Computed values

r2SCAN gives Fe3Ga2 in R-3m, rhombohedral an energy cost of the most favourable interchange of two atoms of different species of 1.08 eV.
r2SCAN gives MgHf3N4 in Cmmm, orthorhombic a net spin moment of 0.0 μ_B/atom.
G0W0 from r²SCAN (with r²SCAN's spin-orbit coupling added) predicts that Ag5Au3S4 in P1, triclinic has a calculated G0W0+SOC direct band gap of 1.85 eV and a calculated E_g,dir − E_g (G0W0+SOC) of 0.04 eV.
r2SCAN gives LiLa4RhO8 in Cmmm, orthorhombic a density ρ of 6.42 g/cm^3, an E_hull (compound itself excluded from the hull) of 17 meV per atom and a cohesion energy of 6.27 eV per atom.